Simulation summary

Q: What does DFT (PBEsol) give for Ti-site co-substituted CaTiO₃ perovskite (1 In + 1 Ta, 8-f.u. cell) (most favorable arrangement found, cell and ions relaxed, space group P1, referred to pseudo-cubic axes a ≤ b ≤ c) (remark: the same calculation in r2SCAN+rVV10 missed its lab check; the cell is polar, so this may be a frozen ferroelectric's response)?
A: The soft-mode frequency along a is 75 cm-1, the soft-mode frequency along b is 119 cm-1, the soft-mode frequency along c is 75 cm-1, the soft-mode share of the ionic permittivity along a is 0.50, the soft-mode share of the ionic permittivity along b is 0.24 and the soft-mode share of the ionic permittivity along c is 0.46.

Q: What does DFT (LDA) give for SrTiO₃ in the perovskite structure with 6 Nd and 6 Al substituting for Sr and Ti, respectively, per 8 f.u. (one quasi-random cell, stress-free, space group Amm2, pseudocubic axes a ≤ b ≤ c) (remark: the same calculation in r2SCAN+rVV10 missed its lab check; omits the quantum motion that keeps real SrTiO3 non-polar)?
A: The soft-mode frequency along a is 177 cm-1, the soft-mode frequency along b is 158 cm-1, the soft-mode frequency along c is 158 cm-1, the soft-mode share of the ionic permittivity along a is 0.20, the soft-mode share of the ionic permittivity along b is 0.20 and the soft-mode share of the ionic permittivity along c is 0.20.